Computed values

r2SCAN ΔSCF run on monoclinic Ga2O3, defect pair of a Ca-on-Ga substitution and an O monovacancy, charge -1, on the O site with 3 Ga at 1.84 to 1.94 Å and the Ga site with 6 O at 1.94 to 2.07 Å, atom: Ca with 5 O at 2.20 to 2.29 Å, part of the defect (remark: such values missed their lab check, which had only other elements) finished: ΔEB(Ca 2p) relative to Ca_Ga (q = -1) = 0.59 eV, Ca 2p initial-state CLS vs. Ca_Ga (q = -1) = 0.83 eV, final-state contribution to the Ca 2p core-level shift relative to Ca on the Ga site in charge state -1 = -0.24 eV
r2SCAN ΔSCF run on monoclinic HfO2, defect pair of a Ca-on-Hf substitution and a S-on-O substitution, charge +2, on the O site with 3 Hf at 2.04 to 2.14 Å, atom: Ca with 6 O at 2.13 to 2.34 Å and 1 S at 2.82 Å, part of the defect (remark: such values missed their lab check, which had only other elements) finished: ΔEB(Ca 2p) relative to Ca_Hf (q = -2) = 1.79 eV, Ca 2p initial-state CLS vs. Ca_Hf (q = -2) = 1.85 eV, final-state contribution to the Ca 2p core-level shift relative to Ca on the Hf site in charge state -2 = -0.06 eV